Ga adatom on Hf(0001) by r2SCAN+rVV10 (remark: this method missed its lab check on metal adatoms; the slab's magnetism may be an artefact) → E_b of the adatom relative to the free atom (negative = bound) -3.631 eV
a single Cu adatom on Al(111) with Si in a quarter of its top layer by RPBE (remark: the same calculation in r2SCAN+rVV10 missed its lab check on metal adatoms; the adatom is metastable, as it's lower once it enters or rearranges the surface; it's partly embedded in the top layer; the added element's arrangement is assumed) → E_b of the adatom relative to the free atom (negative = bound) -2.700 eV
a single Ta adatom on Au(111) under 3% of biaxial compression by r2SCAN+rVV10 (remark: this method missed its lab check on metal adatoms; the adatom is only metastable, as it can enter the surface; the adatom is metastable, as it's lower once it enters or rearranges the surface; functionals disagree on its spin) → E_b of the adatom relative to the free atom (negative = bound) -4.424 eV
a single P adatom on monolayer h-BN by rev-vdW-DF2 (remark: not checked against measurements; functionals disagree on its spin) → E_b of the adatom relative to the free atom (negative = bound) -0.154 eV
isolated Hf adatom on single-layer MoTe2 by r2SCAN+rVV10 (remark: this method missed its lab check on metal adatoms; the adatom is metastable, as it's lower once it enters or rearranges the surface) → E_b of the adatom relative to the free atom (negative = bound) -2.144 eV
a single Nb adatom on monolayer 1T-HfS2 by r2SCAN+rVV10 (remark: this method missed its lab check on metal adatoms) → E_b of the adatom relative to the free atom (negative = bound) -4.457 eV
W monomer on Cu(111) with a quarter of the first-layer atoms replaced by Mn by DFT-PBEsol (remark: the same calculation in r2SCAN+rVV10 missed its lab check on metal adatoms; functionals disagree on its spin; the added element's arrangement is assumed) → E_b of the adatom relative to the free atom (negative = bound) -5.386 eV
individual Sn atom on an uncovered TaC(100) substrate by rev-vdW-DF2 (remark: the same calculation in r2SCAN+rVV10 missed its lab check on metal adatoms) → E_b of the adatom relative to the free atom (negative = bound) -3.516 eV
a single Na adatom on Mo(100) by RPBE (remark: the same calculation in r2SCAN+rVV10 missed its lab check on metal adatoms) → E_b of the adatom relative to the free atom (negative = bound) -1.675 eV
Nb adatom on Ag(100) by DFT-PBEsol (remark: the same calculation in r2SCAN+rVV10 missed its lab check on metal adatoms) → E_b of the adatom relative to the free atom (negative = bound) -3.475 eV
a single Mg adatom on monolayer MoSe2 by rev-vdW-DF2 (remark: the same calculation in r2SCAN+rVV10 missed its lab check on metal adatoms) → E_b of the adatom relative to the free atom (negative = bound) -0.360 eV
individual Cl atom on an uncovered TiC(100) substrate by rev-vdW-DF2 (remark: not checked against measurements) → E_b of the adatom relative to the free atom (negative = bound) -2.704 eV